Relaxed structures from a DFT study of these cases:
- solid Dy(C5Me5)2(allyl); molecular crystal
- gaseous Dy(C5Me5)2(allyl)

They can include metastable forms, forms that only their symmetry keeps from distorting, and reference structures, such as a clean host or a free molecule. Many lattices were held, and may come from another functional.

The crystal (DyC23H35), relaxed in rev-vdW-DF2 with the lattice free:
{"group": "I-4", "cell": {"a": 22.463, "c": 8.362}, "sites": [["C", "8g", 0.0049, 0.6005, 0.1086], ["C", "8g", 0.0222, 0.0972, 0.1544], ["C", "8g", 0.0223, 0.8412, 0.8298], ["C", "8g", 0.0314, 0.6351, 0.4773], ["C", "8g", 0.0326, 0.2302, 0.3798], ["C", "8g", 0.0359, 0.8716, 0.1297], ["C", "8g", 0.053, 0.2573, 0.0951], ["C", "8g", 0.0534, 0.2685, 0.2598], ["C", "8g", 0.0557, 0.6369, 0.171], ["C", "8g", 0.0564, 0.8458, 0.9839], ["C", "8g", 0.0676, 0.6521, 0.3336], ["C", "8g", 0.0836, 0.8956, 0.4073], ["C", "8g", 0.0839, 0.8702, 0.2414], ["C", "8g", 0.1049, 0.6566, 0.0764], ["C", "8g", 0.1121, 0.6456, 0.9002], ["C", "8g", 0.1178, 0.8306, 0.0032], ["C", "8g", 0.1242, 0.6813, 0.3391], ["C", "8g", 0.1349, 0.8459, 0.163], ["C", "8g", 0.1479, 0.683, 0.1804], ["C", "8g", 0.153, 0.1965, 0.7672], ["C", "8g", 0.1537, 0.7029, 0.4893], ["C", "8g", 0.1577, 0.8123, 0.868], ["C", "8g", 0.2001, 0.29, 0.3668], ["Dy", "8g", 0.0566, 0.7561, 0.1852], ["H", "8g", 0.0067, 0.387, 0.9849], ["H", "8g", 0.0136, 0.3796, 0.4435], ["H", "8g", 0.0164, 0.5525, 0.1064], ["H", "8g", 0.02, 0.051, 0.1086], ["H", "8g", 0.0243, 0.7961, 0.7767], ["H", "8g", 0.0249, 0.1472, 0.8462], ["H", "8g", 0.0265, 0.6723, 0.5627], ["H", "8g", 0.0331, 0.2452, 0.5042], ["H", "8g", 0.034, 0.0938, 0.282], ["H", "8g", 0.0341, 0.1819, 0.3623], ["H", "8g", 0.0358, 0.3952, 0.1812], ["H", "8g", 0.0391, 0.8934, 0.4627], ["H", "8g", 0.0406, 0.8718, 0.7389], ["H", "8g", 0.0524, 0.598, 0.5434], ["H", "8g", 0.0566, 0.2116, 0.0504], ["H", "8g", 0.0569, 0.097, 0.5929], ["H", "8g", 0.0596, 0.1185, 0.0915], ["H", "8g", 0.062, 0.3147, 0.2957], ["H", "8g", 0.0676, 0.2922, 0.0129], ["H", "8g", 0.0747, 0.6634, 0.8287], ["H", "8g", 0.0974, 0.3857, 0.6272], ["H", "8g", 0.1066, 0.211, 0.7454], ["H", "8g", 0.115, 0.8723, 0.4869], ["H", "8g", 0.1227, 0.7282, 0.5663], ["H", "8g", 0.1464, 0.7684, 0.8166], ["H", "8g", 0.1533, 0.6657, 0.8543], ["H", "8g", 0.1551, 0.8448, 0.7689], ["H", "8g", 0.1603, 0.2612, 0.3715], ["H", "8g", 0.1654, 0.3296, 0.9377], ["H", "8g", 0.1733, 0.2293, 0.8478], ["H", "8g", 0.1759, 0.1995, 0.6507], ["H", "8g", 0.189, 0.2045, 0.0944], ["H", "8g", 0.192, 0.732, 0.4636], ["H", "8g", 0.2115, 0.7211, 0.0145], ["H", "8g", 0.2302, 0.7311, 0.2189]]}

A free molecule (23 C, 1 Dy and 35 H atoms), relaxed in rev-vdW-DF2:
59
pbc="F F F"
H 1.881 1.563 2.504
H 2.503 -0.084 2.739
H 3.585 1.205 2.187
H 2.516 -2.067 1.81
H 3.545 -2.497 0.434
H 1.834 -2.942 0.424
H 1.894 3.483 -1.054
H 3.351 3.221 -0.079
H 1.764 3.271 0.705
H 1.654 -2.671 -2
H 1.684 -1.483 -3.318
H 3.202 -2.063 -2.606
H 1.93 0.688 -3.794
H 3.259 1.691 -3.192
H 1.593 2.284 -3.095
H -4.008 -0.495 -1.323
H -4.39 -1.879 -0.286
H -3.121 -2.021 -1.516
H -1.326 -3.333 -0.614
H -2.128 -3.816 0.887
H -0.377 -3.542 0.874
H -3.964 1.519 -0.236
H -3.028 2.48 0.928
H -4.323 1.41 1.495
H 0.49 -2.463 2.624
H -0.721 -1.95 3.809
H 0.622 -0.872 3.403
H -0.279 1.213 3.458
H -2.021 1.421 3.714
H -1.193 2.385 2.482
H -0.098 0.19 -3.201
H -1.724 -0.692 -3.155
H -1.636 3.08 -1.075
H -0.041 2.588 -1.871
H -2.778 1.157 -2.003
C 2.561 0.799 2.089
C 2.537 -2.144 0.715
C 2.294 2.921 -0.196
C 2.163 -1.766 -2.368
C 2.217 1.381 -2.989
C -3.56 -1.336 -0.774
C -1.332 -3.168 0.477
C -3.501 1.499 0.762
C -0.085 -1.597 2.976
C -1.234 1.381 2.938
C -1.096 0.109 -2.761
C -1.045 2.296 -1.551
C -1.699 1.231 -2.182
C 2.26 0.467 0.657
C 2.238 -0.83 0.053
C 2.171 1.437 -0.387
C 2.128 -0.654 -1.36
C 2.113 0.747 -1.634
C -2.553 -0.884 0.241
C -1.56 -1.726 0.832
C -2.526 0.371 0.919
C -0.943 -1.003 1.899
C -1.516 0.306 1.927
Dy -0.181 0.184 -0.338

A free molecule (23 C, 1 Dy and 35 H atoms), relaxed in rev-vdW-DF2:
59
pbc="F F F"
H -3.321 0.519 -3.219
H -3.41 -0.265 -1.633
H -3.414 1.507 -1.75
H -0.313 3.895 -1.854
H -1.948 3.386 -1.39
H -1.486 3.436 -3.098
H -0.343 -2.669 -2.544
H -1.585 -1.948 -3.581
H -1.933 -2.251 -1.873
H 2.227 2.43 -3.216
H 1.784 3.163 -1.662
H 2.81 1.716 -1.705
H 2.794 -0.712 -1.972
H 2.275 -0.628 -3.661
H 1.735 -1.972 -2.64
H -1.378 -1.463 4.345
H -2.435 -0.747 3.116
H -1.318 0.28 4.038
H -2.574 -2.269 1.263
H -1.693 -3.617 1.996
H -1.551 -3.318 0.255
H 0.79 1.173 4
H 2.294 1.222 3.058
H 2.069 -0.012 4.311
H 0.498 -3.449 -0.74
H 1.564 -4.009 0.556
H 2.169 -2.853 -0.641
H 3.79 -1.301 1.941
H 3.42 0.25 1.174
H 3.445 -1.238 0.203
H -2.389 2.112 0.184
H -2.9 1.328 1.778
H 1.061 3.023 1.77
H 0.131 3.2 0.18
H -0.854 2.03 2.866
C -2.973 0.592 -2.172
C -1.119 3.183 -2.087
C -1.144 -1.918 -2.568
C 1.938 2.201 -2.173
C 1.937 -0.893 -2.643
C -1.423 -0.699 3.548
C -1.618 -2.821 1.233
C 1.551 0.547 3.511
C 1.286 -3.125 -0.046
C 3.152 -0.82 1.177
C -2.093 1.739 1.168
C 0.203 2.727 1.163
C -0.948 2.245 1.796
C -1.473 0.605 -2.101
C -0.641 1.762 -2.044
C -0.635 -0.541 -2.252
C 0.717 1.328 -2.121
C 0.723 -0.092 -2.271
C -0.359 -0.943 2.52
C -0.438 -1.927 1.488
C 0.957 -0.393 2.505
C 0.842 -2.014 0.858
C 1.693 -1.04 1.464
Dy -0.145 0.348 0.196
